Simulation summary

Formula & Space group & System & Functional & N(E) within ~0.2 eV of EF [states/eV per atom] & Spin polarisation in the vicinity of the Fermi level [%] & Largest single-site spin moment (m_max) [Bohr magnetons] \\
\hline
CoCr2Se4 & C2/m & +3% biaxial strain in the (001) plane, other dimensions held & vdW-DF-C09 & 0.424 & 68.61 & 3.132 \\